Calculated properties

| Formula | Space group | Method | Result |
|---|---|---|---|
| ThScSn | I4/mmm | DFT-PBEsol | average volume per atom 26.9 Å³/atom |
| Ni5LaH7 | P63mc | DFT (r2SCAN) | enthalpy of formation -0.24 eV atom⁻¹ |
| GaSiP | Imm2 | r2SCAN+rVV10 | orientationally averaged coefficient of linear thermal expansion αL at 300 K from fully quasiharmonic r²SCAN calculations 4.3 ×10⁻⁶ K⁻¹; percentage of the positive CTE contribution offset by negative-Grüneisen modes at 300 K (r2SCAN) 13 % |
| ULa6O12 | R-3 | hybrid DFT (HSE06) | calculated E_gap 3.96 eV |